optB88-vdW//rev-vdW-DF2 run on Mo8P5 (Pm) (remark: not checked against measurements) finished: E_form (from solid Mo and black phosphorus) = -0.45 eV/atom
r2SCAN+rVV10 run on unsupported (011) nanosheet comprising 8 cationic layers of m-ZrO2 (P21/c), without adsorbed species (remark: not checked against measurements) finished: mean cation–anion bond length in cation layer 1 (numbered from the surface, average of the two faces) = 2.078 Å, mean cation–anion bond length in cation layer 2 (numbered from the surface, average of the two faces) = 2.138 Å, mean cation–anion bond length in cation layer 3 (numbered from the surface, average of the two faces) = 2.141 Å, mean cation–anion bond length in cation layer 4 (numbered from the surface, average of the two faces) = 2.145 Å
HSE06 (partly with r2SCAN force constants) + T-matrix and Boltzmann transport run on β-Ga2O3 (C2/m, no. 12), point defect Ni(Ga), octahedral Ga site, charge -1, 2 unpaired electrons, no free-carrier scattering, 1e20 defects/cm³ (remark: the same calculation in r2SCAN missed its lab check on dopants that give free carriers; leaves out scattering by the defect's spin or reorientation) finished: mean phonon-defect scattering rate τ⁻¹ at 1.5 THz from the mass perturbation VM alone = 0.011 ns⁻¹, mean phonon-defect scattering rate τ⁻¹ at 2 THz from the mass perturbation VM alone = 0.040 ns⁻¹, mean phonon-defect scattering rate τ⁻¹ at 3 THz from the mass perturbation VM alone = 0.21 ns⁻¹, mean phonon-defect scattering rate τ⁻¹ at 4 THz from the mass perturbation VM alone = 1.9 ns⁻¹, mean phonon-defect scattering rate τ⁻¹ at 6 THz from the mass perturbation VM alone = 3.0 ns⁻¹
r2SCAN run on HfSiO4 (I41/amd, no. 141), point defect V(Si), N↑ − N↓ equivalent to 1 μB at q = -3 and 0 μB at q = -4, higher-lying local minimum at q = -3 (remark: one charge is never the lowest (negative U); an unsure charge correction) finished: mass-weighted displacement ΔQ between charge states -3 and -4 = 2.15 amu^½ Å, maximum atomic displacement between charge states -3 and -4 = 0.08 Å